Simulation summary

With r²SCAN+D3(BJ), we obtain for Pt5SSe4Te5 [P3m1] (-0.5% biaxial strain in the (0001) plane) an a of 3.869 Å, a lattice parameter c of 25.54 Å, a ρ$_{calc}$ of 9.838 g/cm³, an average nearest-neighbor distance of 2.593 Å, a shortest Se–X distance (X in the first shell) of 2.542 Å and a maximum first-shell bond length around selenium of 2.574 Å.